r²SCAN+rVV10 with HSE06 band edges predicts that HfSe2(0001) on Al2TiO5(010), coincidence cell 3 has an Ev(HfSe2) - Ev(Al2TiO5) of 3.14 eV and an Ec(HfSe2) - Ec(Al2TiO5) of -0.582 eV.
r²SCAN+rVV10 gives RuO2(110) on top of YbHg(110), coincidence cell 2 a work of separation per unit area of 3.26 J/m^2, a minimum distance across the interface d_min of 2.11 Å and a Φ(RuO2) − Φ(YbHg) of 2.39 eV.
HSE06 with spin–orbit coupling gives the Ge/Al0.6875In0.3125P interface, (110) orientation, at the in-plane lattice constant of Ge (remark: this method failed a lab check: barrier for electrons) an Ec(In0.3125Al0.6875P) - Ec(Ge) of 0.0309 eV.
r²SCAN+rVV10 predicts that Ti3Al(0001) on top of NdOCl(001) has a minimum distance across the interface d_min of 2.39 Å and an interfacial dipole energy of 0.727 eV.
r²SCAN gives the magnesium iridium boride Mg6Ir2B in #25 a mass density of 5.52 g/cm^3, an E_coh of 3.69 eV/atom and a density of states at the Fermi energy of 0.326 per eV per atom.
r²SCAN+rVV10 gives the S-terminated Ti2SC(0001) (211 MAX type)–Mo(110) interface an interface separation energy of 3.18 J/m^2, a work of adhesion Wad (at most 2γ_metal) of 3.18 J/m^2, a contact angle θ of 93.2 deg and an interfacial separation of 1.91 Å.
r²SCAN+rVV10 gives Sr2Cd2SbAsF2 in Pmma a magnetization M of 0.0 μ_B/atom.
r²SCAN gives the Nb-Be compound Nb2Be in #140 a mass density of 7.27 g/cm^3, an energy relative to the most stable decomposition products of 13 meV atom⁻¹, an E_coh of 5.67 eV/atom and a density of states at the Fermi energy of 0.73 per eV per atom.
r²SCAN with HSE06 band edges gives Cu on InGaAs2(110) (remark: this method failed a lab check: a barrier's change between two contacts on one III–V crystal; this method failed a lab check: a barrier's change between two nitrides or other such compounds on Si or Ge) a barrier height ΦBn of 0.0106 eV and a barrier height ΦBp of 0.508 eV.
r²SCAN+rVV10 gives Nb(110) on top of AlN(10-10) (remark: this method failed a lab check: work of separation) a work of separation per unit area of 2.74 J/m^2.
r²SCAN+rVV10 predicts that HgCdO2(11-1) on top of CdGeAs2(110) has a work of separation per unit area of 0.797 J/m^2, a minimum distance across the interface d_min of 1.76 Å and an interfacial dipole energy of -0.248 eV.
r²SCAN+rVV10 with HSE06 band edges predicts that F-43m CdS(100) on Cmcm BaZnOS(010) has an Ev(CdS) - Ev(BaZnOS) of 0.251 eV and an Ec(CdS) - Ec(BaZnOS) of -1.02 eV.
r²SCAN predicts that the Hf-Ti-Cd-Sn compound Hf7Ti2CdSn2 in #123 has a ΔEf of -0.2 eV/atom.
HSE06 with spin–orbit coupling predicts that the Sn0.125Ge0.875/Sn0.125Si0.875 interface, (110) orientation, at the in-plane lattice constant of Si0.25Ge0.75 has an Ec(Si0.875Sn0.125) - Ec(Ge0.875Sn0.125) of -0.0700 eV, an Ev(Ge0.875Sn0.125) - Ev(Si0.875Sn0.125) of 0.772 eV, a theoretical band gap Eg of Sn0.125Ge0.875 of 0.142 eV and a theoretical band gap Eg of Sn0.125Si0.875 of 0.845 eV.
r²SCAN+rVV10 gives NaBr(100) on top of InGaO3(11-20) a work of separation per unit area of 0.959 J/m^2, a minimum distance across the interface d_min of 2.34 Å and an interfacial dipole energy of -0.468 eV.
r²SCAN predicts that RhPtBe4 in F222 has a shear modulus of 94 GPa and a Young's modulus E of 243 GPa.
a dielectric-dependent hybrid with spin–orbit coupling gives NaSbO3/AgTaO3 on NdGaO3(001) an Ev(NaSbO3) - Ev(AgTaO3) of -1.62 eV, a theoretical band gap Eg of NaSbO3 of 3.60 eV and a theoretical band gap Eg of AgTaO3 of 3.08 eV.
r²SCAN+rVV10 with HSE06 band edges gives I4/mmm In(110) on P2/c ScTaO4(110), fit 2 (remark: this method failed a lab check: a barrier's change between two metals on one substrate) a barrier height ΦBn of 1.57 eV and a barrier height ΦBp of 4.23 eV.
r²SCAN gives Pt on Si(110) an energy per unit interface area of -4.36 J/m^2.
r²SCAN+rVV10 gives ScNi2(111) on top of CdF2(111), coincidence cell 2 a minimum distance across the interface d_min of 2.00 Å and an interfacial dipole energy of -0.545 eV.
r²SCAN+rVV10 predicts that P6/mmm YbSi2(11-20) on P-3m1 La2O2S(0001) (remark: this method failed a lab check: work of separation) has a work of separation per unit area of 1.27 J/m^2.
r²SCAN predicts that Co/a-HfO2 (remark: a learned potential made the glass) has a workfunction of the detached gate metal of 4.31 eV and an unrelaxed work of separation of 2.12 J/m^2.
r²SCAN predicts that the Ti-Ag-In compound Ti6AgIn in #123 has a ΔEf of -0.1 eV/atom.
r²SCAN+rVV10 with HSE06 band edges predicts that PbS(100) covered by YP(100) (remark: this method failed a lab check: a barrier's change between two metals on one substrate) has a barrier height ΦBp of 0.125 eV.
r²SCAN gives a 4H-SiC channel with an a-Hf0.5Mg0.5O1.09N0.27 dielectric (remark: a learned potential made the glass) a density of the insulating layer of 6.85 g/cm^3 and a gate dielectric optical permittivity ε_opt of 4.06.
r²SCAN+rVV10 predicts that Fm-3m CaF2(111) on P42/mnm TiO2(110) has a work of separation per unit area of 0.957 J/m^2, a minimum distance across the interface d_min of 1.94 Å and an interfacial dipole energy of -0.566 eV.
r²SCAN gives the (110) surface of TaW3 in Fm-3m an E_vac − EF of 4.8 eV.
r²SCAN+rVV10 gives R-3c Ga2O3(01-12) on R-3c TeO3(01-12), fit 2 a work of separation per unit area of 2.36 J/m^2, a minimum distance across the interface d_min of 1.88 Å and an interfacial dipole energy of -2.19 eV.
r²SCAN+rVV10 predicts that ThP(100) on top of Ba5Sb4(100) (remark: this method failed a lab check: work of separation) has a work of separation per unit area of 0.898 J/m^2.
r²SCAN+rVV10 gives ZnO(11-20) on top of SrCN2(01-12) a work of separation per unit area of 0.899 J/m^2, a minimum distance across the interface d_min of 2.09 Å and an interfacial dipole energy of 1.26 eV.
r²SCAN+rVV10 predicts that Pt2B(0001) on top of AlSb(110), coincidence cell 3 (remark: this method failed a lab check: work of separation) has a work of separation per unit area of 2.18 J/m^2.
r²SCAN+rVV10 predicts that BeO(11-20) on top of MgF2(100) has a work of separation per unit area of 1.14 J/m^2, a minimum distance across the interface d_min of 1.62 Å and an interfacial dipole energy of -0.531 eV.